DFT results

crystal & space group & case & method & formation energy [eV] \\
\hline
Be$_{12}$Pt & No. 139 & neutral carbon interstitial defect, Pt-rich limit, 52-atom supercell & r2SCAN & 3.31 \\